We ran r²SCAN on H occupying an interstitial site at an APB on the (110) plane of InAs (F-43m, no. 216) (translated along the interface relative to the ideal geometry, total charge +1) (remark: not checked against measurements) and found that its segregation energy at the lowest-energy site in the fault (negative = bound) is -0.559 eV.

We ran HISS + transition-state theory with a kT/h prefactor on a Si dangling bond (backed by two Si and one O) near the interface of HfO2/SiO2 on Si(001) (0.5 Å into the Si from interface 4, the lower (001) face of Si against SiO2, total charge 0, reaction: Si-H + H2O → Si-OH + H2) (remark: one path at one site in one model; the products have a lower arrangement; not checked against measurements) and found that its log10(k_rev/s⁻¹) with zero-point energy correction at 125 °C is -6.1 and its log10(k_rev/s⁻¹) with zero-point energy correction at 400 °C is 1.9.

We ran GGA-PBEsol on the band of the bend of OH bonded to Si (the higher in wavenumber of 2 such; one mode per cell) at the reacting site after the step O-SiH3* + H2O → O-SiH2(OH)* + H2 (earlier: SiH3(NiPr2) binds at O-H and loses NiPr2 as HNiPr2) on α-cristobalite SiO2(101) surface with 4.9 single silanol groups per nm² (cell covering 1.6 square nanometres) (remark: such values missed their lab check in r2SCAN+rVV10; the product may have lower forms) and found that its harmonic frequency is 1122 cm⁻¹.

We ran LAK on r2SCAN geometries on a Ga atom (neighbours O at 1.80, 1.88 and 1.88 Å; nearest metal Ga at 2.67 Å; 1.84 Å from the defect) with the most spin in its sphere at an O vacancy holding one H (charge 0; as H on metal; the missing O was bonded to 3 Ga; nearest metals Ga at 1.5 Å, Ga at 1.8 Å, Ga at 2.1 Å, Ga at 3.2 Å and Ga at 3.7 Å) in amorphous Ga-Zn oxide (Ga:Zn = 5:1) (remark: a learned potential made the glass; this form is never the stable one in HSE06) and found that its s-projected atomic spin population (PAW sphere) is 0.086 electrons, its p-projected spin density integrated over the atomic PAW sphere is 0.109 electrons and its d-projected spin population within the atomic PAW sphere is 0.010 electrons.

When an O atom (bonded to 3 Ga; 3.34 Å from the defect) at an O vacancy (charge 0; the missing O was bonded to 3 Ga; nearest metals Ga at 1.5 Å, Ga at 1.6 Å, Ga at 2.5 Å, Ga at 3.3 Å and Ga at 3.3 Å) in a-Ga2O3 is calculated with LAK on r2SCAN geometries (remark: such values missed their lab check; a learned potential made the glass), the electric quadrupole coupling constant C_Q of the O-17 nucleus is 5.44 MHz.

When the gas-phase dissociative ionization e⁻ + TaCl2(OMe) → TaCl(OMe)⁺ + Cl + 2 e⁻ is calculated with CCSD(T)//ωB97X-D3(BJ) (remark: not checked against measurements), the Eth (thermochemical, 0 K) is 11.96 eV.

We ran r2SCAN+rVV10 on an isolated slab with 6 metal-atom layers built from bulk P42/nmc HfO2 in the (110) orientation (HCl adsorbed on both surfaces at 1 per 26 Å² each, indexed to lattice parameters 3.6, 3.6 and 5.2 Å) (remark: not checked against measurements; the film left that phase as it relaxed, and what it became depends on the search) and found that its average bond distance in metal layer 1 counting inward from the surface (mean of top and bottom) is 2.096 Å, its average bond distance in metal layer 2 counting inward from the surface (mean of top and bottom) is 2.116 Å and its average bond distance in metal layer 3 counting inward from the surface (mean of top and bottom) is 2.117 Å.

We ran HSE06 on tungsten-site titanium in 2H-WSe2 (using elemental reference phases for the atomic chemical potentials) (remark: a lower state may be missing; a hybrid suits this metal reservoir poorly; not checked against measurements) and found that its defect formation energy ΔHD,q (q = 0, EF = EV) is -0.81 eV.

When interstitial B in the Σ9 (221)[1-10] symmetric tilt GB of CsCl-structure RuAl (areal solute density 1/0.80 nm⁻²) is calculated with RPBE (remark: not checked against measurements), the change in ideal work of separation per segregant atom, Rice-Wang thermodynamic model, segregant at its most favourable site on either fracture surface (negative if embrittling) is -0.21 eV.

When a bilayer of H-WSTe (Te-W-S from the bottom) on WSe2 in AbA BcB stacking (site order bottom to top, uppercase = anion, coherently strained layers) is calculated with HSE06 on r2SCAN+rVV10 geometries (remark: not checked against measurements), the theoretical band-gap energy is 1.11 eV.

We ran r²SCAN on an O atom (bonded to 4 In; 2.82 Å from the defect) at an O vacancy holding two H (charge 0; as two H on metals; the missing O was bonded to 4 In; nearest metals In at 2.0 Å, In at 2.2 Å, In at 2.3 Å, In at 2.6 Å and In at 3.7 Å) in a-In2O3 (remark: not checked against measurements; a learned potential made the glass; with the core hole its sign may differ) and found that its O 1s binding energy shift in the initial-state approximation, relative to the O mean in the pristine film is 0.29 eV and its defect-induced initial-state shift in the O 1s binding energy of the same atom is 0.08 eV.

When gaseous ZrCp2Me2⁺ (doublet, cation of: bis(cyclopentadienyl)dimethylzirconium) is calculated with ωB97X-D3(BJ), the Hirshfeld spin population on each cyclopentadienyl ligand is 0.02, the minimum Hirshfeld spin population of an individual coordinated methyl group is 0.00 and the highest Hirshfeld spin population on one methyl ligand is 0.82.